Computed values

In3SbTe2 (Immm), (100) surface, 6.5 Å film | PBEsol | work function 4.33 eV
TlAt (thallium(I) astatide) (Fm-3m), (001) surface, 3.5 Å slab | PBEsol+SOC | ionization potential 4.47 eV
LaPdIn2 (Cmcm), (001) surface, 18.7 Å slab | r²SCAN | surface energy σ 1.05 J/m²
Ag6AsPSe8 (Pm) | PBEsol+D3 (remark: doubtful: it includes the strain energy of another functional's geometry) | ΔH_mix relative to Ag3PSe4 (Pmn21) and Ag3AsSe4 (Pmn21) 0.913 meV atom⁻¹
Hg2Al7InSb8Te2 (Pm) | HSE06 | calculated Eg 1.41 eV
PdZrMoSe6 (Cm), 2D sheet, N = 2 layers | r²SCAN | density of electronic states g(E) within roughly 0.2 eV on either side of the Fermi level 0.262 states/eV per atom
Li2SiF6 (lithium fluorosilicate) (P321) | r²SCAN | volume per atom 9.6 Å³/atom
PtTe (R-3m), P substituting for Pt, 1 in 14 | r2SCAN+rVV10 (remark: doubtful) | ΔE_sub 1.35 eV
Fr2AgGaF6 (Fm-3m), neutral F vacancy, 30-atom cell | PBEsol | calculated max. energy gap near EF 1.800 eV | calculated occupied-unoccupied gap 0.000 eV
rock-salt KCl (Fm-3m), O substituting for Cl, 25% O | r²SCAN (remark: doubtful) | largest single-site spin moment (m_max) 0.805 μ_B
Mg2Pt3Al (Cmmm), (010) surface, 6.2 Å slab | r²SCAN | surface energy σ 1.69 J/m²
Sr2IrNiGa4 (Pm) | PBEsol | density of electronic states g(E) within roughly 0.4 eV on either side of the Fermi level 0.492 states/eV per atom
Al2InSi3C3N3 (P31m) | MACE-MPA-0+D3(BJ) (machine-learned potential) | E_f -0.66 eV/atom
GaAl3P3Sb (R3m) | HSE06 | E_f -0.52 eV/atom
Sr2Ir4AlGe3 (P-4m2), neutral iridium vacancy (V_Ir) (site 1 of 3), 30-site supercell | r²SCAN | density of electronic states g(E) within roughly 0.4 eV on either side of the Fermi level 0.461 states/eV per atom
anti-ThCr2Si2-type Gd2BiO2, tantalum substituting for gadolinium (Ta_Gd), dopant: Ta, 25% | PBEsol | density of electronic states g(E) within roughly 0.4 eV on either side of the Fermi level 0.757 states/eV per atom | spin polarisation near the Fermi level -54.29 % | net μ_spin per cell 20.84 μ_B | largest single-site spin moment (m_max) 6.806 μ_B